Simulation summary

According to HISS, Ag on Ti's site in rutile TiO2 (P42/mnm) (net spin 1 μB at charge -2 and 0 μB at charge -3) (remark: depends on the cell's size; the host also self-traps holes; such values missed their lab check) has a photon energy of vertical emission on hole capture at charge -3, if radiative of 1.49 eV and a vertical photoionisation energy for hole release from charge state -2 of 3.37 eV.